dissociation of an isolated GaHCl2 molecule into GaCl2 and H⁻ upon capture of a free electron / B2GP-PLYP-D3(BJ)//ωB97X-D3(BJ) (remark: not checked against measurements) / reaction threshold energy from thermochemistry at 0 K 2.70 eV
pristine copper (111) substrate, O atom (bonded to C; O-C 1.17 Å; one of 2 alike) of intact adsorbed tricarbonyl(1,3-cyclohexadiene)ruthenium, coverage 1.14 × 10¹⁴ cm⁻² / PBEsol ΔSCF on r2SCAN+rVV10 geometries (remark: not checked against measurements; at best metastable, as a reacted form is lower) / core-level O 1s binding-energy shift (relative to O bonded to C in gaseous Ru(chd)(CO)3, after adding the adsorbate-free surface's work function) -2.46 eV
MoCl5(g) + 13/2 SiHCl3(g) → MoSi2(s) + 9/2 SiCl4(g) + 13/2 HCl(g) / RPBE//rev-vdW-DF2 (remark: this method missed its lab check, putting depositions too far uphill) / electronic energy of reaction 0.63 eV / reaction free energy at 200 °C with each gas at 1 bar -1.09 eV / reaction free energy at 300 °C with each gas at 1 bar -1.42 eV / reaction free energy at 400 °C with each gas at 1 bar -1.75 eV
NaCl-type Al0.75Sc0.25N with Ga substituting 8.33% of the cations, zero pressure, one Al32Sc12Ga4N48 SQS / LDA / a lattice parameter 4.150 Å
hydroxylated monoclinic ZrO2(-111), with 4.5 bridging OH per nm², Cl atom (in Cl3Si; bonded to Si, and to Zr of the surface; one of 2 alike) of the adsorbed product of the step O-H* + SiCl4 → O-SiCl3* + HCl, coverage 0.75 per nm² / r2SCAN ΔSCF on r2SCAN+rVV10 geometries (remark: not checked against measurements; the product may have lower forms) / ΔE_B(Cl 2p3/2) relative to Si-bonded Cl in SiCl4 gas -1.65 eV / initial-state contribution to the Cl 2p3/2 core-level shift relative to Cl bonded to Si in gas-phase SiCl4 -0.33 eV / Cl 2p3/2 core-level shift minus its initial-state part, relative to Cl bonded to Si in gas-phase SiCl4 -1.32 eV
gaseous ReO(NMe2)⁺, quartet, cation of: (dimethylamido)oxorhenium / PBE0-D3(BJ)//ωB97X-D3(BJ) (remark: the doublet is spin-contaminated, so the true gap may differ much) / doublet-state electronic energy with respect to the quartet state 0.43 eV
CH2C(C)C(C)CHCHCC* dissociation into CH2C(C)C(C)CHCHC* and C* on Ru(0001) / harmonic transition-state theory on r2SCAN+rVV10//rev-vdW-DF2 (remark: the same calculation in rev-vdW-DF2 missed its lab check on barriers) / log₁₀ of the forward rate constant k_f (s⁻¹) at 200 °C 2.4 / log₁₀ of the forward rate constant k_f (s⁻¹) at 300 °C 4.2 / log₁₀ of the forward rate constant k_f (s⁻¹) at 400 °C 5.4 / log10 of the reverse rate constant in s⁻¹ at 300 °C, per site at unit coverages -2.1
Si(001)-(2×1):H surface, apart from the reacting sites, reaction SiH2CH3* + H* → SiH2* + CH4(g) (elimination from an adsorbed fragment; the group's CH3 leaves with the other site's H) at neighbouring atoms of two dimers in one row (Si-SiH2CH3 and Si-H), in-plane supercell area 2.36 nm² / HSE06-D3(BJ)//r2SCAN+rVV10 (remark: not checked against measurements) / activation energy barrier (E_a) 2.82 eV
low-density a-InGaZnO4 (ρ = 5.24 g/cm³), Zn atom (bonded to 4 O; 3.96 Å from the defect) at an O vacancy holding one H (charge +1; as H on metal; the missing O was bonded to 2 Ga and 1 Zn; nearest metals Ga at 1.7 Å, Zn at 1.8 Å, Ga at 2.8 Å, Zn at 3.4 Å and Ga at 3.7 Å) / r2SCAN (remark: not checked against measurements; a learned potential made the glass; the structure isn't a minimum in HSE06; includes a lasting rearrangement of the glass; without the cell's charged background, about 0.2 eV higher per unit of positive charge; with the core hole its sign may differ) / ΔE_B(Zn 1s, initial state) with respect to the pristine-film Zn average 0.17 eV / initial-state Zn 1s core-level binding energy shift relative to the same atom in the defect-free structure 0.05 eV
product complex of the gas-phase reaction Si(CH3)3(N(CH3)2) + B(OH)(OSiH3)2 → Si(CH3)3(OB(OSiH3)2) + HN(CH3)2, singlet; second reactant: a molecular model of boron's hydroxyl; surface modeled: silica / ωB97M-V//ωB97X-D3(BJ) (remark: not checked against measurements) / enthalpy at 298 K with respect to the infinitely separated reactants -119.5 kJ mol⁻¹
amorphous TiO2 with 4.1 OH/nm², reaction [C6H6N]* + TiCl4 → Cl* + [C6H6N]TiCl3 at a full inhibitor layer of aniline (bound by aniline + OH* → C6H6N* + H2O; 2.7 per nm²), 1.46 nm² surface unit cell, gas-phase pressure of 10 Pa / transition-state theory on rev-vdW-DF2//r2SCAN+rVV10 (remark: not checked against measurements; a lower path may exist; from a constrained structure, not a true saddle; one patch of a glass that a learned potential made; the products lie above the transition state; the top may be a constrained point on the way into the layer; with estimated vibrations) / log10[k(250 °C)/s⁻¹] for the adsorbed precursor state reacting 0.8
the aqueous cleavage of the Si-H bond of Si(SiH3)F2-H (a cluster model of silicon) by OH⁻, 3 further explicit waters, etchant at 1 mol/L, an alternative to the lowest path found, associative path / r2SCAN-D4/SMD//B3LYP-D4 (remark: this method missed its lab check; rough, as a constrained structure stands in for a saddle) / effective activation Gibbs energy at 25 °C (maximum rise above the lowest preceding minimum, reactants included) 50.2 kJ mol⁻¹
CCCHCC(a) → CHCC(a) + C2(a), θ-CuAl2(001), Al termination / harmonic transition-state theory on RPBE//rev-vdW-DF2 (remark: the surface itself rearranges) / log10 of the reverse rate constant in s⁻¹ at 300 °C, per site at unit coverages 5.3
β-trisilicon tetranitride [P63/m], Nb_Si center, total spin moment of 0 μB in the +1 charge state and 1 μB in the 0 charge state / r2SCAN (remark: such barriers missed their lab check, and real ones can be far lower) / classical e⁻ capture barrier (CCD curve crossing, q_initial = +1) 2.39 eV / activation barrier for capture of an electron at charge +1, Marcus model 1.86 eV / classical h⁺ capture barrier (CCD curve crossing, q_initial = 0) 0.72 eV / Marcus barrier for hole capture in charge state 0 0.68 eV
gaseous AuCl(PH3), name: chloro(phosphine)gold / ωB97M-V//ωB97X-D3(BJ) / Cl 3p character of the orbital vacated on vertical ionization 83 % / Au 5d character of the orbital vacated on vertical ionization 14 % / r_rms (ionized orbital, vertical ionization) 1.6 Å
the reaction SiF* → F* + Si* on Si-terminated CoSi2(111) / harmonic transition-state theory on optB88-vdW//rev-vdW-DF2 (remark: the same calculation in rev-vdW-DF2 missed its lab check on barriers; the saddle has no imaginary mode on a rigid slab) / log₁₀ of the forward rate constant k_f (s⁻¹) at 200 °C 5.0 / log₁₀ of the forward rate constant k_f (s⁻¹) at 300 °C 6.4 / log₁₀ of the forward rate constant k_f (s⁻¹) at 400 °C 7.4 / log10 of the reverse rate constant in s⁻¹ at 300 °C, per site at unit coverages 8.5
HfO2/SiO2 (IL)/Si(110), Si atom (bonded to 4 O at 1.60 to 1.64 Å; 2.4 Å into the amorphous SiO2 from the Si/SiO2 interface at the channel's lower face) in a stack / r2SCAN ΔSCF on HSE06 geometries (remark: atoms' shifts narrowly missed their lab check; one small model of the interface; the frozen core made Si's shifts 12% too large in test molecules; includes this model's interface dipole) / Si 2p binding energy shift relative to the average inside the Si layer 3.63 eV
half-Heusler MgAuSn [F-43m] / RPBE (remark: not checked against measurements) / ρ₀λ figure of merit in the constant-mean-free-path approximation 12.9 ×10⁻¹⁶ Ω m²
Al(CH3)I* dissociation to Al(CH3)* + I* at the (110) surface of molybdenum / rev-vdW-DF2 (remark: this method puts whole depositions too far uphill; an adsorbate has partly split; a pose with a barely broken bond is lower) / ΔE_r (each adsorbed species calculated separately) -0.30 eV
amorphous In-Ga-Zn oxide (In:Ga:Zn = 1:3:2), O atom (bonded to 1 In, 1 Ga and 1 Zn; 2.95 Å from the defect) (the lower in coupling of 2 such) at an O vacancy holding one H (charge +1; as H on metal; the missing O was bonded to 2 In, 1 Ga and 1 Zn; nearest metals Ga at 1.7 Å, In at 2.1 Å, In at 2.6 Å, Zn at 2.6 Å and Ga at 3.7 Å) / LAK on r2SCAN geometries (remark: such values missed their lab check; a learned potential made the glass) / oxygen-17 quadrupolar coupling C_Q 4.57 MHz
Ca and Hf co-doped wurtzite GaN (8.33% and 8.33% of cation sites, respectively), zero pressure, one Ga40Ca4Hf4N48 SQS / PBEsol (remark: not checked against measurements) / electromechanical coupling coefficient k_t² 3.6 %
normally bonded Si-Si pair near the interface between SiO2 and the (001) face of Si0.5Ge0.5 constrained to the Si in-plane lattice parameter, 1.6 Å into the Si0.5Ge0.5 from interface 1, total charge 0, reaction: Si-Si + HF → Si-F + H-Si / RPBE (remark: one path at one site in one model; the products have a lower arrangement; not checked against measurements) / E_FS − E(site⁰) − E(HF, gas) 0.60 eV
Ruddlesden-Popper Ca3Zr2O7, (001) film at -2% biaxial strain, space group Cmc21 / PBEsol (remark: not checked against measurements) / strain energy E_strain relative to the zero-stress cell 142.4 meV per formula unit / average in-plane stress σ_avg (> 0 for tension) -5.6 GPa
amorphous In-Zn oxide (In:Zn = 1:5), Zn atom (bonded to 3 O; to 4 O without the defect; 2.62 Å from the defect) at an O vacancy (charge +2; the missing O was bonded to 4 Zn; nearest metals Zn at 2.1 Å, Zn at 2.5 Å, Zn at 2.6 Å, Zn at 2.7 Å and Zn at 3.7 Å) / HSE06 on r2SCAN geometries (remark: such values missed their lab check; a learned potential made the glass; includes a lasting rearrangement of the glass) / C_Q(⁶⁷Zn) 47.0 MHz